DFT results

According to MACE-MPA-0 (machine-learned potential), MoMn3Ge4 (R3) has a volume of 14.2 Å³/atom.
At the PBEsol level, In₂GaP₂As (P3m1) shows a volume of 24.5 Å³/atom.
At the r2SCAN+D3(BJ) level, GeBr₄ (germanium(IV) bromide) (P-43m) (+1.5% biaxial strain in the (001) plane) (remark: doubtful) shows an average electron effective mass of 0.58 m_0.
At the HSE06@PBE level, CuPt-ordered GaAlAs2 (R3m) (+1.2% biaxial strain in the (0001) plane) shows a calculated Eg^dir of 1.103 eV.